Computed values

PBEsol run on Pb2Ge2SeS2Te3 (Cm) (remark: doubtful: it includes the strain energy of another functional's geometry) finished: energy of mixing from Pb2Ge2Se3Te3 and Pb2Ge2S3Te3 in the Cm structure = 1.921 meV/atom